Simulation summary

Calculations on Hg2 I1 K1 O2 (space group P6_222, #180) (at 300 K) with r2SCAN+rVV10 yield a κ_lat of 1.1 W/m·K, a phonon thermal conductivity of the isotopically pure crystal of 1.1 W/m·K, a κ_ph with boundary scattering for 100 nm grains of 1.1 W/m·K, a phononic thermal diffusivity of 0.75 mm²/s, a C_V of 1.51 MJ/(m³ K) and a mode-heat-capacity-weighted average anharmonic linewidth as a percentage of frequency of 5.0.
Calculations on Ir1 Lu1 O6 Sr2 (space group P2_1/c, #14) (at 600 K) with r2SCAN yield a κ_lat of 2.1 W/m·K, a phonon thermal conductivity of the isotopically pure crystal of 2.1 W/m·K, a κ_ph with boundary scattering for 100 nm grains of 1.8 W/m·K, a phononic thermal diffusivity of 0.72 mm²/s, a C_V of 2.93 MJ/(m³ K) and a mode-heat-capacity-weighted average anharmonic linewidth as a percentage of frequency of 5.3.
Calculations on CaGa2S4 (calcium gallium sulfide) (space group Cccm, #66) (at 600 K) with r2SCAN yield a κ_lat of 1.6 W/m·K, a phonon thermal conductivity of the isotopically pure crystal of 1.6 W/m·K, a κ_ph with boundary scattering for 100 nm grains of 1.3 W/m·K, a phononic thermal diffusivity of 0.86 mm²/s, a C_V of 1.82 MJ/(m³ K) and a mode-heat-capacity-weighted average anharmonic linewidth as a percentage of frequency of 5.3.
Calculations on Ga1 Ge1 Mo1 O6 (space group P4_2nm, #102) (at 300 K) with r2SCAN+U yield a κ_lat of 17 W/m·K, a phonon thermal conductivity of the isotopically pure crystal of 17 W/m·K, a κ_ph with boundary scattering for 100 nm grains of 10 W/m·K, a phononic thermal diffusivity of 5.7 mm²/s, a C_V of 2.94 MJ/(m³ K) and a mode-heat-capacity-weighted average anharmonic linewidth as a percentage of frequency of 1.5.
With r2SCAN, we obtain for La1 Mg2 N4 Ta1 (space group Pmn2_1, #31) (at 300 K) a κ_L,a of 13 W/m·K, a lattice thermal conductivity along the b axis of 5.6 W/m·K and a lattice part of the thermal conductivity along c of 8.3 W/m·K.
Calculations on Co3 Mg2 O8 (space group P6_3mc, #186) (at 300 K) with r2SCAN+U yield a κ_L,a of 29 W/m·K, a lattice thermal conductivity along the b axis of 29 W/m·K and a lattice part of the thermal conductivity along c of 12 W/m·K.
Calculations on Al5 B1 O9 (space group Cmc2_1, #36) (at 600 K) with r2SCAN yield a κ_L,a of 6.1 W/m·K, a lattice thermal conductivity along the b axis of 3.7 W/m·K and a lattice part of the thermal conductivity along c of 4.8 W/m·K.
With r2SCAN, we obtain for Cu2 S3 Se1 Si1 Zn1 (space group Cm, #8) (at 300 K) a κ_lat of 6.8 W/m·K, a phonon thermal conductivity of the isotopically pure crystal of 6.9 W/m·K, a κ_ph with boundary scattering for 100 nm grains of 2.6 W/m·K, a phononic thermal diffusivity of 3.4 mm²/s, a C_V of 1.98 MJ/(m³ K) and a mode-heat-capacity-weighted average anharmonic linewidth as a percentage of frequency of 2.5.
Calculations on Ce1 K3 Se6 Y2 (space group C2/m, #12) (at 300 K) with r2SCAN+rVV10 yield a κ_L,a of 4.6 W/m·K, a lattice thermal conductivity along the b axis of 4.0 W/m·K and a lattice part of the thermal conductivity along c of 2.3 W/m·K.
Calculations on Cd1 Se2 Zn1 (space group P3m1, #156) (at 300 K) with r2SCAN+rVV10 yield a κ_lat of 5.3 W/m·K, a phonon thermal conductivity of the isotopically pure crystal of 5.4 W/m·K, a κ_ph with boundary scattering for 100 nm grains of 3.1 W/m·K, a phononic thermal diffusivity of 3.4 mm²/s, a C_V of 1.57 MJ/(m³ K) and a mode-heat-capacity-weighted average anharmonic linewidth as a percentage of frequency of 2.1.
Calculations on AuGeAs (space group C2) (at 300 K) with r2SCAN yield a κ_lat of 20 W/m·K, a phonon thermal conductivity of the isotopically pure crystal of 20 W/m·K, a κ_ph with boundary scattering for 100 nm grains of 8.0 W/m·K, a phononic thermal diffusivity of 11 mm²/s, a C_V of 1.79 MJ/(m³ K) and a mode-heat-capacity-weighted average anharmonic linewidth as a percentage of frequency of 0.47.
Calculations on 2H-molybdenum(IV) selenide (space group P6_3/mmc, #194) (at 600 K) with r2SCAN+rVV10 yield a κ_L,a of 24 W/m·K, a lattice thermal conductivity along the b axis of 24 W/m·K and a lattice part of the thermal conductivity along c of 0.83 W/m·K.
Calculations on Gd2 Hf1 O5 (space group Pnma, #62) (at 600 K) with r2SCAN yield a κ_L,a of 2.4 W/m·K, a lattice thermal conductivity along the b axis of 4.6 W/m·K and a lattice part of the thermal conductivity along c of 2.6 W/m·K.
Calculations on spinel nickel orthogermanate (at 300 K) with r2SCAN+U yield a κ_lat of 37 W/m·K, a phonon thermal conductivity of the isotopically pure crystal of 38 W/m·K, a κ_ph with boundary scattering for 100 nm grains of 15 W/m·K, a phononic thermal diffusivity of 12 mm²/s, a C_V of 3.09 MJ/(m³ K) and a mode-heat-capacity-weighted average anharmonic linewidth as a percentage of frequency of 0.93.
Calculations on Na2ZnSiO4 (sodium zinc orthosilicate) (space group Pc, #7) (at 300 K) with r2SCAN yield a κ_L,a of 5.0 W/m·K, a lattice thermal conductivity along the b axis of 4.2 W/m·K and a lattice part of the thermal conductivity along c of 5.8 W/m·K.
Calculations on Mn4 O7 Si1 (space group P6_3, #173) (at 600 K) with r2SCAN+U yield a κ_L,a of 1.8 W/m·K, a lattice thermal conductivity along the b axis of 1.8 W/m·K and a lattice part of the thermal conductivity along c of 3.6 W/m·K.
With r2SCAN+U, we obtain for Ni2 O14 P4 Si1 (space group C2/c, #15) (at 600 K) a κ_L,a of 2.0 W/m·K, a lattice thermal conductivity along the b axis of 1.9 W/m·K and a lattice part of the thermal conductivity along c of 2.0 W/m·K.
Calculations on Ac1 Pa1 S4 (space group P4/mmm, #123) (at 600 K) with r2SCAN+rVV10 yield a κ_lat of 2.4 W/m·K, a phonon thermal conductivity of the isotopically pure crystal of 2.4 W/m·K, a κ_ph with boundary scattering for 100 nm grains of 1.9 W/m·K, a phononic thermal diffusivity of 1.5 mm²/s, a C_V of 1.63 MJ/(m³ K) and a mode-heat-capacity-weighted average anharmonic linewidth as a percentage of frequency of 7.0.
With r2SCAN+rVV10, we obtain for β-gallium monosulfide (at 600 K) a κ_L,a of 17 W/m·K, a lattice thermal conductivity along the b axis of 17 W/m·K and a lattice part of the thermal conductivity along c of 1.1 W/m·K.
With r2SCAN, we obtain for SrAl12O19 (strontium dodecaaluminate) (space group P6_3mc, #186) (at 600 K) a κ_L,a of 4.5 W/m·K, a lattice thermal conductivity along the b axis of 4.5 W/m·K and a lattice part of the thermal conductivity along c of 3.1 W/m·K.
With r2SCAN, we obtain for Ir2S3 (diiridium trisulfide) (space group Pbcn, #60) (at 600 K) a κ_L,a of 9.9 W/m·K, a lattice thermal conductivity along the b axis of 14 W/m·K and a lattice part of the thermal conductivity along c of 13 W/m·K.
With r2SCAN, we obtain for GdY3V4O16 (space group C222) (at 300 K) a κ_lat of 6.6 W/m·K, a phonon thermal conductivity of the isotopically pure crystal of 6.7 W/m·K, a κ_ph with boundary scattering for 100 nm grains of 4.8 W/m·K, a phononic thermal diffusivity of 2.9 mm²/s, a C_V of 2.29 MJ/(m³ K) and a mode-heat-capacity-weighted average anharmonic linewidth as a percentage of frequency of 2.1.
With r2SCAN, we obtain for ScAlO3 perovskite (space group Pnma) (at 600 K) a κ_lat of 5.8 W/m·K, a phonon thermal conductivity of the isotopically pure crystal of 5.8 W/m·K, a κ_ph with boundary scattering for 100 nm grains of 4.8 W/m·K, a phononic thermal diffusivity of 1.4 mm²/s, a C_V of 4.04 MJ/(m³ K) and a mode-heat-capacity-weighted average anharmonic linewidth as a percentage of frequency of 2.9.
Calculations on CdCrO4 (space group Cmcm) (at 300 K) with r2SCAN yield a κ_L,a of 5.2 W/m·K, a lattice thermal conductivity along the b axis of 2.7 W/m·K and a lattice part of the thermal conductivity along c of 3.4 W/m·K.
With r2SCAN, we obtain for SrZrSi2O7 (space group C2) (at 300 K) a κ_L,a of 3.9 W/m·K, a lattice thermal conductivity along the b axis of 2.4 W/m·K and a lattice part of the thermal conductivity along c of 4.6 W/m·K.
With r2SCAN, we obtain for B1 Ga1 O4 Pb1 (space group Pnma, #62) (at 600 K) a κ_L,a of 1.4 W/m·K, a lattice thermal conductivity along the b axis of 2.3 W/m·K and a lattice part of the thermal conductivity along c of 1.7 W/m·K.
Calculations on ScGe (scandium monogermanide) (space group Cmcm, #63) (at 600 K) with r2SCAN (remark: metallic, and in good metals electrons carry most of the heat; by r2SCAN, their part is 34 W/(m K) at 300 K; the lattice part leaves out scattering by electrons, so may be too high) yield a κ_lat of 7.9 W/m·K, a phonon thermal conductivity of the isotopically pure crystal of 8.2 W/m·K, a κ_ph with boundary scattering for 100 nm grains of 6.2 W/m·K, a phononic thermal diffusivity of 3.7 mm²/s, a C_V of 2.13 MJ/(m³ K) and a mode-heat-capacity-weighted average anharmonic linewidth as a percentage of frequency of 1.2.
Calculations on Cs2 Ni3 S4 (space group Fmmm, #69) (at 300 K) with r2SCAN yield a κ_L,a of 4.3 W/m·K, a lattice thermal conductivity along the b axis of 3.8 W/m·K and a lattice part of the thermal conductivity along c of 0.40 W/m·K.
Calculations on Mo3 S4 Te4 W1 (space group P-6m2, #187) (at 300 K) with r2SCAN+rVV10 (remark: metallic, and in good metals electrons carry most of the heat; the lattice part leaves out scattering by electrons, so may be too high) yield a κ_lat of 35 W/m·K, a phonon thermal conductivity of the isotopically pure crystal of 41 W/m·K, a κ_ph with boundary scattering for 100 nm grains of 15 W/m·K, a phononic thermal diffusivity of 20 mm²/s, a C_V of 1.74 MJ/(m³ K) and a mode-heat-capacity-weighted average anharmonic linewidth as a percentage of frequency of 0.35.
With r2SCAN+rVV10, we obtain for Cu3NbTe2Se2 (space group Cmm2) (at 300 K) a κ_L,a of 5.5 W/m·K, a lattice thermal conductivity along the b axis of 5.4 W/m·K and a lattice part of the thermal conductivity along c of 5.2 W/m·K.
Calculations on Al1 N1 Nd2 O3 (space group I4mm, #107) (at 600 K) with r2SCAN yield a κ_L,a of 4.7 W/m·K, a lattice thermal conductivity along the b axis of 4.7 W/m·K and a lattice part of the thermal conductivity along c of 3.8 W/m·K.
With r2SCAN+U, we obtain for VP2O7 (space group Fdd2) (at 600 K) a κ_lat of 1.8 W/m·K, a phonon thermal conductivity of the isotopically pure crystal of 1.8 W/m·K, a κ_ph with boundary scattering for 100 nm grains of 1.7 W/m·K, a phononic thermal diffusivity of 0.68 mm²/s, a C_V of 2.72 MJ/(m³ K) and a mode-heat-capacity-weighted average anharmonic linewidth as a percentage of frequency of 5.4.